Simulation summary

tetragonal InHg2CuTe4 (I-42m) | DFT-r2SCAN | calculated density 6.89 g/cc | energy above the lowest-energy combination of other phases 1 meV/atom | cohesive energy of the solid 2.32 eV per atom | density of states at the Fermi level 0.002 per eV per atom
hexagonal BePt3Zr3Si2 (P-62m), ISPIN = 1 | DFT-r2SCAN | calculated density 10.73 g/cc | cohesive energy of the solid 6.37 eV per atom | density of states at the Fermi level 0.60 per eV per atom
FeB-type PtY | DFT-PBEsol | calculated density 11.01 g/cc | density of states at the Fermi level 0.57 per eV per atom
tetragonal Li5PS (P4/mmm) | r²SCAN+rVV10 | calculated density 1.65 g/cc | energy above the lowest-energy combination of other phases 48 meV/atom | cohesive energy of the solid 3.16 eV per atom